Relaxed structures from a DFT study of Os on Ir's site at the 1/2⟨110⟩ 60° dislocation in Ir (Fm-3m)

They can include metastable forms and reference structures, such as a clean host or a free molecule. Learned potentials proposed many of the starting structures, and made any amorphous part.

The defect in the dipole's cell (Ir629Os), relaxed in PBEsol with the first 429 atoms held:
630
Lattice="41.2196 0 -0.6772 1.2199 26.5685 0.7014 0 0 8.1259" pbc="T T T"
Ir 29.19 1.041 -0.292
Ir 24.336 1.26 -0.314
Ir 26.027 3.374 -0.24
Ir 27.737 5.492 -0.171
Ir 22.82 5.698 -0.175
Ir 24.94 7.872 -0.109
Ir 20.484 8.04 -0.073
Ir 26.536 10.019 -0.053
Ir 41.806 18.627 -0.056
Ir 16.011 7.983 0.024
Ir 21.998 10.23 -0.01
Ir 28.119 12.183 -0.007
Ir 23.564 12.403 0.025
Ir 29.71 14.351 0.036
Ir 17.475 10.246 0.074
Ir 19.005 12.484 0.07
Ir 25.146 14.57 0.064
Ir 15.953 14.682 0.139
Ir 20.551 14.695 0.09
Ir 31.289 16.51 0.081
Ir 26.728 16.74 0.107
Ir 22.118 16.889 0.12
Ir 37.31 18.581 0.092
Ir 32.864 18.65 0.14
Ir 12.946 10.178 0.213
Ir 14.444 12.432 0.158
Ir 11.351 14.57 0.23
Ir 28.342 18.902 0.157
Ir 23.715 19.074 0.159
Ir 35.217 20.875 0.216
Ir 30.177 21.048 0.21
Ir 25.382 21.24 0.206
Ir 11.497 7.925 0.259
Ir 9.859 12.287 0.304
Ir 40.238 20.882 0.269
Ir 36.831 23.016 0.337
Ir 31.897 23.159 0.285
Ir 27.056 23.379 0.269
Ir 28.732 25.497 0.338
Ir 23.893 25.694 0.313
Ir 8.376 9.992 0.387
Ir 6.76 14.384 0.36
Ir 3.665 16.476 0.445
Ir 33.594 25.281 0.363
Ir 41.779 23.073 0.463
Ir 7.292 1.122 0.678
Ir 8.803 3.365 0.669
Ir 10.305 5.602 0.677
Ir 12.145 1.304 0.775
Ir 17.028 1.386 0.948
Ir 13.699 3.519 0.879
Ir 21.9 1.357 1.022
Ir 18.641 3.585 1.041
Ir 26.766 1.15 1.052
Ir 28.447 3.265 1.122
Ir 23.597 3.489 1.104
Ir 15.245 5.711 1.092
Ir 25.317 5.599 1.183
Ir 20.22 5.746 1.175
Ir 27.206 7.746 1.238
Ir 18.258 8.008 1.315
Ir 22.705 7.995 1.259
Ir 24.265 10.141 1.319
Ir 3.972 20.985 1.343
Ir 19.733 10.259 1.379
Ir 25.842 12.299 1.363
Ir 21.284 12.469 1.398
Ir 27.432 14.466 1.405
Ir 22.851 14.649 1.43
Ir 39.549 18.618 1.397
Ir 5.482 23.209 1.39
Ir 6.988 25.452 1.382
Ir 13.752 7.978 1.495
Ir 15.216 10.219 1.49
Ir 16.726 12.467 1.462
Ir 13.652 14.636 1.533
Ir 18.251 14.704 1.465
Ir 29.015 16.632 1.451
Ir 24.428 16.827 1.468
Ir 15.171 16.891 1.512
Ir 19.802 16.921 1.481
Ir 35.088 18.574 1.476
Ir 30.62 18.785 1.506
Ir 12.038 19.034 1.535
Ir 26.037 19 1.513
Ir 16.707 19.131 1.51
Ir 21.382 19.122 1.511
Ir 8.789 21.141 1.481
Ir 13.537 21.285 1.504
Ir 18.272 21.353 1.531
Ir 10.291 23.387 1.456
Ir 15.081 23.522 1.514
Ir 11.82 25.629 1.454
Ir 12.154 12.372 1.579
Ir 9.054 14.484 1.645
Ir 10.546 16.768 1.584
Ir 7.398 18.868 1.626
Ir 32.638 20.94 1.566
Ir 37.769 20.859 1.583
Ir 27.77 21.151 1.564
Ir 23.007 21.306 1.554
Ir 29.471 23.274 1.63
Ir 24.653 23.467 1.613
Ir 19.867 23.557 1.579
Ir 16.652 25.742 1.564
Ir 21.483 25.749 1.647
Ir 9.222 7.81 1.74
Ir 10.664 10.097 1.656
Ir 7.565 12.187 1.735
Ir 5.95 16.577 1.71
Ir 39.316 23.04 1.737
Ir 34.341 23.053 1.656
Ir 31.159 25.386 1.703
Ir 26.309 25.604 1.682
Ir 2.84 18.652 1.851
Ir 9.719 1.218 2.072
Ir 11.224 3.461 2.081
Ir 14.583 1.353 2.225
Ir 19.468 1.397 2.347
Ir 16.165 3.555 2.34
Ir 12.782 5.647 2.277
Ir 29.19 1.041 2.416
Ir 24.336 1.26 2.395
Ir 21.138 3.581 2.435
Ir 1.477 20.935 2.418
Ir 26.027 3.374 2.469
Ir 27.737 5.492 2.538
Ir 17.706 5.741 2.507
Ir 22.82 5.698 2.534
Ir 24.94 7.872 2.6
Ir 20.484 8.04 2.636
Ir 16.011 7.983 2.732
Ir 26.536 10.019 2.656
Ir 21.998 10.23 2.698
Ir 28.119 12.183 2.702
Ir 23.564 12.403 2.733
Ir 29.71 14.351 2.745
Ir 41.806 18.627 2.653
Ir 3.046 23.114 2.665
Ir 17.475 10.246 2.783
Ir 19.005 12.484 2.778
Ir 25.146 14.57 2.772
Ir 15.953 14.682 2.848
Ir 20.551 14.695 2.799
Ir 31.289 16.51 2.79
Ir 26.728 16.74 2.816
Ir 17.486 16.921 2.847
Ir 22.118 16.889 2.828
Ir 37.31 18.581 2.8
Ir 32.864 18.65 2.849
Ir 6.395 21.055 2.807
Ir 11.166 21.22 2.848
Ir 7.888 23.301 2.78
Ir 12.688 23.464 2.837
Ir 9.407 25.544 2.772
Ir 12.946 10.178 2.922
Ir 14.444 12.432 2.867
Ir 11.351 14.57 2.938
Ir 12.857 16.839 2.896
Ir 28.342 18.902 2.866
Ir 9.711 18.96 2.923
Ir 14.371 19.093 2.871
Ir 19.045 19.142 2.863
Ir 23.715 19.074 2.867
Ir 35.217 20.875 2.925
Ir 30.177 21.048 2.919
Ir 25.382 21.24 2.915
Ir 15.905 21.333 2.87
Ir 20.639 21.343 2.898
Ir 17.475 23.554 2.904
Ir 14.233 25.7 2.857
Ir 11.497 7.925 2.968
Ir 9.859 12.287 3.013
Ir 8.244 16.68 2.993
Ir 40.238 20.882 2.977
Ir 36.831 23.016 3.045
Ir 31.897 23.159 2.993
Ir 27.056 23.379 2.977
Ir 22.258 23.529 2.953
Ir 28.732 25.497 3.046
Ir 23.893 25.694 3.022
Ir 19.07 25.762 2.969
Ir 8.376 9.992 3.096
Ir 6.76 14.384 3.069
Ir 5.106 18.754 3.079
Ir 33.594 25.281 3.072
Ir 3.665 16.476 3.154
Ir 41.779 23.073 3.171
Ir 7.292 1.122 3.386
Ir 8.803 3.365 3.377
Ir 10.305 5.602 3.386
Ir 12.145 1.304 3.484
Ir 13.699 3.519 3.587
Ir 17.028 1.386 3.657
Ir 21.9 1.357 3.731
Ir 18.641 3.585 3.749
Ir 26.766 1.15 3.761
Ir 28.447 3.265 3.831
Ir 23.597 3.489 3.813
Ir 15.245 5.711 3.801
Ir 25.317 5.599 3.892
Ir 20.22 5.746 3.883
Ir 27.206 7.746 3.947
Ir 18.258 8.008 4.023
Ir 22.705 7.995 3.968
Ir 24.265 10.141 4.028
Ir 19.733 10.259 4.088
Ir 25.842 12.299 4.071
Ir 21.284 12.469 4.106
Ir 27.432 14.466 4.114
Ir 22.851 14.649 4.139
Ir 39.549 18.618 4.106
Ir 3.972 20.985 4.051
Ir 5.482 23.209 4.098
Ir 6.988 25.452 4.091
Ir 13.752 7.978 4.203
Ir 15.216 10.219 4.199
Ir 16.726 12.467 4.17
Ir 13.652 14.636 4.241
Ir 18.251 14.704 4.174
Ir 29.015 16.632 4.16
Ir 24.428 16.827 4.177
Ir 15.171 16.891 4.221
Ir 19.802 16.921 4.19
Ir 35.088 18.574 4.184
Ir 30.62 18.785 4.215
Ir 12.038 19.034 4.244
Ir 26.037 19 4.222
Ir 16.707 19.132 4.218
Ir 21.382 19.122 4.219
Ir 8.789 21.141 4.19
Ir 13.537 21.285 4.213
Ir 18.272 21.353 4.239
Ir 10.291 23.387 4.164
Ir 15.081 23.522 4.222
Ir 11.82 25.629 4.163
Ir 12.154 12.372 4.288
Ir 10.546 16.768 4.292
Ir 7.398 18.868 4.335
Ir 32.638 20.94 4.275
Ir 37.769 20.859 4.292
Ir 27.77 21.151 4.273
Ir 23.007 21.306 4.263
Ir 29.471 23.274 4.339
Ir 24.653 23.467 4.322
Ir 19.867 23.557 4.287
Ir 16.652 25.742 4.273
Ir 9.222 7.81 4.449
Ir 10.664 10.097 4.365
Ir 7.565 12.187 4.444
Ir 9.054 14.484 4.353
Ir 5.95 16.577 4.419
Ir 39.316 23.04 4.446
Ir 34.341 23.053 4.365
Ir 31.159 25.386 4.411
Ir 26.309 25.604 4.39
Ir 21.483 25.749 4.355
Ir 2.84 18.652 4.56
Ir 9.719 1.218 4.78
Ir 11.224 3.461 4.79
Ir 14.583 1.353 4.933
Ir 16.165 3.555 5.048
Ir 12.782 5.647 4.985
Ir 29.19 1.041 5.125
Ir 24.336 1.26 5.103
Ir 19.468 1.397 5.056
Ir 21.138 3.581 5.144
Ir 1.477 20.935 5.127
Ir 26.027 3.374 5.178
Ir 27.737 5.492 5.246
Ir 17.706 5.741 5.216
Ir 22.82 5.698 5.243
Ir 24.94 7.872 5.308
Ir 20.484 8.04 5.344
Ir 16.011 7.983 5.441
Ir 26.536 10.019 5.365
Ir 21.998 10.23 5.407
Ir 28.119 12.183 5.411
Ir 23.564 12.403 5.442
Ir 41.806 18.627 5.361
Ir 3.046 23.114 5.374
Ir 17.475 10.246 5.492
Ir 19.005 12.484 5.487
Ir 29.71 14.351 5.454
Ir 25.146 14.57 5.481
Ir 20.551 14.695 5.508
Ir 31.289 16.51 5.499
Ir 26.728 16.74 5.525
Ir 22.118 16.889 5.537
Ir 37.31 18.581 5.509
Ir 6.395 21.055 5.516
Ir 7.888 23.301 5.489
Ir 12.688 23.464 5.546
Ir 9.407 25.544 5.481
Ir 12.946 10.178 5.63
Ir 14.444 12.432 5.576
Ir 11.351 14.57 5.647
Ir 15.953 14.682 5.556
Ir 12.857 16.839 5.605
Ir 17.486 16.921 5.556
Ir 32.864 18.65 5.557
Ir 28.342 18.902 5.574
Ir 9.711 18.96 5.631
Ir 14.371 19.093 5.58
Ir 19.045 19.142 5.572
Ir 23.715 19.074 5.576
Ir 35.217 20.875 5.634
Ir 30.177 21.048 5.628
Ir 11.166 21.22 5.557
Ir 25.382 21.24 5.623
Ir 15.905 21.333 5.579
Ir 20.639 21.343 5.607
Ir 17.475 23.554 5.613
Ir 14.233 25.7 5.565
Ir 11.497 7.925 5.676
Ir 9.859 12.287 5.722
Ir 8.244 16.68 5.702
Ir 40.238 20.882 5.686
Ir 31.897 23.159 5.702
Ir 27.056 23.379 5.686
Ir 22.258 23.529 5.662
Ir 23.893 25.694 5.73
Ir 19.07 25.762 5.678
Ir 8.376 9.992 5.804
Ir 6.76 14.384 5.778
Ir 5.106 18.754 5.788
Ir 36.831 23.016 5.754
Ir 33.594 25.281 5.78
Ir 28.732 25.497 5.755
Ir 3.665 16.476 5.862
Ir 41.779 23.073 5.88
Ir 7.292 1.122 6.095
Ir 8.803 3.365 6.086
Ir 10.305 5.602 6.094
Ir 12.145 1.304 6.192
Ir 13.699 3.519 6.296
Ir 17.028 1.386 6.366
Ir 21.9 1.357 6.439
Ir 26.766 1.15 6.47
Ir 28.447 3.265 6.539
Ir 23.597 3.489 6.521
Ir 18.641 3.585 6.458
Ir 15.245 5.711 6.509
Ir 25.317 5.599 6.6
Ir 20.22 5.746 6.592
Ir 27.206 7.746 6.655
Ir 18.258 8.008 6.732
Ir 22.705 7.995 6.677
Ir 24.265 10.141 6.737
Ir 19.733 10.259 6.796
Ir 25.842 12.299 6.78
Ir 21.284 12.469 6.815
Ir 27.432 14.466 6.823
Ir 22.851 14.649 6.848
Ir 39.549 18.618 6.814
Ir 3.972 20.985 6.76
Ir 5.482 23.209 6.807
Ir 6.988 25.452 6.799
Ir 13.752 7.978 6.912
Ir 15.216 10.219 6.908
Ir 16.726 12.467 6.879
Ir 18.251 14.704 6.882
Ir 29.015 16.632 6.869
Ir 24.428 16.827 6.886
Ir 15.171 16.891 6.929
Ir 19.802 16.921 6.899
Ir 35.088 18.574 6.893
Ir 30.62 18.785 6.923
Ir 26.037 19 6.931
Ir 16.707 19.132 6.927
Ir 21.382 19.122 6.928
Ir 8.789 21.141 6.899
Ir 13.537 21.285 6.922
Ir 18.272 21.353 6.948
Ir 10.291 23.387 6.873
Ir 15.081 23.522 6.931
Ir 11.82 25.629 6.871
Ir 12.154 12.372 6.997
Ir 13.652 14.636 6.95
Ir 10.546 16.768 7.001
Ir 7.398 18.868 7.043
Ir 12.038 19.034 6.952
Ir 32.638 20.94 6.983
Ir 37.769 20.859 7.001
Ir 27.77 21.151 6.981
Ir 23.007 21.306 6.971
Ir 29.471 23.274 7.048
Ir 24.653 23.467 7.03
Ir 19.867 23.557 6.996
Ir 16.652 25.742 6.982
Ir 10.664 10.097 7.074
Ir 9.054 14.484 7.062
Ir 5.95 16.577 7.128
Ir 34.341 23.053 7.074
Ir 31.159 25.386 7.12
Ir 26.309 25.604 7.099
Ir 21.483 25.749 7.064
Ir 9.222 7.81 7.158
Ir 7.565 12.187 7.153
Ir 39.316 23.04 7.155
Ir 2.84 18.652 7.269
Ir 9.719 1.218 7.489
Ir 11.224 3.461 7.498
Ir 14.583 1.353 7.642
Ir 12.782 5.647 7.694
Ir 19.468 1.397 7.765
Ir 16.165 3.555 7.757
Ir 1.477 20.935 7.836
Ir 21.138 3.581 7.852
Ir 17.706 5.741 7.925
Ir 3.046 23.114 8.083
Ir 6.395 21.055 8.225
Ir 7.888 23.301 8.198
Ir 9.407 25.544 8.19
Ir 12.857 16.839 8.313
Ir 17.486 16.921 8.265
Ir 9.711 18.96 8.34
Ir 14.371 19.093 8.289
Ir 19.045 19.142 8.28
Ir 11.166 21.22 8.266
Ir 15.905 21.333 8.287
Ir 20.639 21.343 8.316
Ir 12.688 23.464 8.254
Ir 17.475 23.554 8.321
Ir 14.233 25.7 8.274
Ir 8.244 16.68 8.411
Ir 22.258 23.529 8.371
Ir 19.07 25.762 8.387
Ir 5.106 18.754 8.497
Ir 34.018 0.873 -0.262
Ir 38.848 0.856 -0.191
Ir 35.638 3.051 -0.194
Ir 30.854 3.17 -0.224
Ir 32.511 5.323 -0.163
Ir 40.428 3.07 -0.131
Ir 37.257 5.266 -0.141
Ir 34.15 7.5 -0.118
Os 38.822 7.468 -0.115
Ir 29.501 7.64 -0.12
Ir 35.732 9.696 -0.085
Ir 40.36 9.69 -0.111
Ir 31.114 9.81 -0.073
Ir 37.292 11.9 -0.063
Ir 38.824 14.13 -0.054
Ir 40.341 16.377 -0.074
Ir 32.693 11.983 -0.032
Ir 34.265 14.157 0.003
Ir 35.823 16.353 0.028
Ir 5.27 12.091 0.448
Ir 38.463 25.214 0.426
Ir 2.273 7.549 0.544
Ir 6.922 7.704 0.469
Ir 3.773 9.811 0.503
Ir 2.172 14.212 0.516
Ir 2.463 0.95 0.603
Ir 3.997 3.191 0.607
Ir 0.765 5.3 0.563
Ir 5.506 5.436 0.586
Ir 0.674 11.958 0.553
Ir 36.432 0.847 1.12
Ir 31.608 0.943 1.075
Ir 33.252 3.098 1.144
Ir 38.035 3.05 1.186
Ir 34.882 5.275 1.199
Ir 39.611 5.273 1.222
Ir 30.13 5.397 1.186
Ir 36.495 7.469 1.232
Ir 41.149 7.496 1.229
Ir 31.818 7.558 1.234
Ir 33.422 9.736 1.276
Ir 38.054 9.671 1.252
Ir 28.818 9.905 1.29
Ir 34.993 11.923 1.308
Ir 39.59 11.91 1.264
Ir 30.401 12.073 1.334
Ir 36.546 14.124 1.333
Ir 41.103 14.16 1.255
Ir 38.084 16.354 1.338
Ir 2.131 25.277 1.272
Ir 31.986 14.24 1.375
Ir 33.557 16.403 1.414
Ir 36.027 25.219 1.743
Ir 6.079 9.894 1.807
Ir 4.466 14.287 1.794
Ir 40.907 25.241 1.843
Ir 0.048 0.887 1.903
Ir 1.601 3.12 1.933
Ir 3.13 5.363 1.928
Ir 4.603 7.618 1.87
Ir 1.46 9.746 1.894
Ir 2.972 12.011 1.86
Ir 1.386 16.411 1.887
Ir 4.875 1.032 1.997
Ir 6.399 3.274 1.99
Ir 7.892 5.522 1.959
Ir 34.02 0.874 2.447
Ir 38.848 0.855 2.517
Ir 35.644 3.057 2.514
Ir 30.854 3.169 2.485
Ir 32.51 5.323 2.546
Ir 40.432 3.064 2.581
Ir 37.246 5.253 2.57
Ir 34.143 7.5 2.594
Ir 38.822 7.467 2.572
Ir 29.503 7.641 2.59
Ir 35.736 9.693 2.624
Ir 40.367 9.703 2.601
Ir 31.114 9.81 2.636
Ir 37.29 11.907 2.648
Ir 40.341 16.378 2.635
Ir 32.692 11.983 2.676
Ir 38.824 14.131 2.655
Ir 34.265 14.157 2.711
Ir 35.823 16.352 2.737
Ir 4.558 25.356 2.693
Ir 38.462 25.213 3.134
Ir 6.921 7.704 3.178
Ir 3.773 9.811 3.212
Ir 5.271 12.091 3.157
Ir 2.172 14.21 3.225
Ir 2.463 0.95 3.312
Ir 3.997 3.19 3.315
Ir 0.76 5.303 3.272
Ir 5.506 5.436 3.295
Ir 2.279 7.549 3.256
Ir 0.67 11.951 3.261
Ir 36.432 0.846 3.828
Ir 31.609 0.943 3.783
Ir 38.036 3.05 3.896
Ir 33.251 3.097 3.852
Ir 34.881 5.276 3.908
Ir 39.614 5.266 3.937
Ir 30.13 5.397 3.894
Ir 36.487 7.47 3.947
Ir 41.156 7.496 3.944
Ir 31.816 7.558 3.944
Ir 33.421 9.738 3.984
Ir 38.051 9.68 3.967
Ir 28.818 9.905 3.998
Ir 34.992 11.924 4.017
Ir 39.589 11.912 3.974
Ir 30.401 12.074 4.043
Ir 36.545 14.126 4.043
Ir 41.104 14.159 3.963
Ir 38.084 16.355 4.047
Ir 2.13 25.278 3.981
Ir 31.986 14.239 4.084
Ir 33.557 16.404 4.122
Ir 6.079 9.895 4.516
Ir 4.466 14.287 4.503
Ir 36.027 25.219 4.452
Ir 0.05 0.885 4.613
Ir 1.602 3.12 4.642
Ir 3.131 5.362 4.637
Ir 4.606 7.619 4.579
Ir 1.461 9.745 4.604
Ir 2.972 12.011 4.569
Ir 1.386 16.41 4.595
Ir 40.906 25.241 4.552
Ir 4.875 1.032 4.705
Ir 6.399 3.274 4.699
Ir 7.893 5.521 4.668
Ir 34.02 0.874 5.156
Ir 38.848 0.855 5.226
Ir 35.644 3.057 5.225
Ir 30.854 3.17 5.194
Ir 40.431 3.064 5.282
Ir 32.511 5.323 5.254
Ir 37.246 5.253 5.272
Ir 34.143 7.5 5.296
Ir 38.821 7.469 5.323
Ir 29.503 7.64 5.297
Ir 35.736 9.693 5.332
Ir 40.367 9.703 5.304
Ir 31.114 9.81 5.345
Ir 40.341 16.378 5.343
Ir 37.291 11.907 5.351
Ir 32.692 11.983 5.385
Ir 38.824 14.131 5.364
Ir 34.265 14.157 5.421
Ir 35.823 16.352 5.445
Ir 4.559 25.356 5.402
Ir 38.462 25.213 5.843
Ir 6.921 7.704 5.886
Ir 3.773 9.811 5.921
Ir 5.27 12.091 5.865
Ir 2.171 14.21 5.934
Ir 2.463 0.95 6.021
Ir 3.997 3.191 6.024
Ir 0.76 5.303 5.98
Ir 5.506 5.436 6.004
Ir 2.279 7.549 5.957
Ir 0.67 11.951 5.971
Ir 36.432 0.846 6.537
Ir 31.608 0.943 6.492
Ir 33.252 3.098 6.561
Ir 38.035 3.051 6.605
Ir 34.883 5.276 6.618
Ir 30.13 5.397 6.603
Ir 39.611 5.273 6.651
Ir 36.494 7.47 6.661
Ir 41.148 7.496 6.658
Ir 31.818 7.558 6.653
Ir 33.422 9.736 6.693
Ir 38.053 9.672 6.681
Ir 28.818 9.905 6.707
Ir 34.993 11.924 6.726
Ir 39.59 11.91 6.684
Ir 41.103 14.159 6.672
Ir 2.13 25.278 6.688
Ir 30.401 12.073 6.751
Ir 36.546 14.123 6.752
Ir 31.986 14.239 6.792
Ir 33.557 16.403 6.831
Ir 38.083 16.354 6.756
Ir 6.079 9.894 7.225
Ir 4.466 14.287 7.212
Ir 36.027 25.219 7.16
Ir 0.049 0.886 7.322
Ir 3.13 5.363 7.345
Ir 4.604 7.619 7.289
Ir 1.46 9.746 7.314
Ir 2.972 12.01 7.277
Ir 1.386 16.411 7.304
Ir 40.908 25.241 7.261
Ir 4.875 1.032 7.414
Ir 1.601 3.12 7.35
Ir 6.399 3.274 7.407
Ir 7.892 5.521 7.376
Ir 4.558 25.356 8.11
